Simulation summary

Heusler ScPt2Al | r2SCAN | CIELAB lightness 78 | color coordinate a* 14 | b* 30 | C* 33
C10H10O6 (P-1) | r²SCAN+rVV10 | E_above_hull 212 meV per atom | cohesive energy (E_coh) 5.00 eV/atom | density ρ 1.68 g/cm³
PaI4Cl (I4/m) | r²SCAN+rVV10 | E_f -1.23 eV/atom
Cs2Pb2ICl5 (Amm2) | r²SCAN+rVV10 | E_f -1.70 eV/atom